Calculated properties

According to LAK on r²SCAN geometries, a Zn atom (bonded to 4 O; 3.30 Å from the defect) at an O vacancy holding one H (charge -1; as H on metal; the missing O was bonded to 1 Ga and 3 Zn; nearest metals Ga at 1.7 Å, Zn at 1.8 Å, Zn at 2.1 Å, Ga at 3.7 Å and In at 3.7 Å) in InGaZnO$_4$ (amorphous, low density, 4.75 g/cm³) (remark: such values missed their lab check; a learned potential made the glass; it may ionize in a larger cell; metals trap two of the electrons, and in HSE06 such forms are almost never as stable as charge +1) has a ⁶⁷Zn quadrupolar coupling constant C_Q of 27.1 MHz.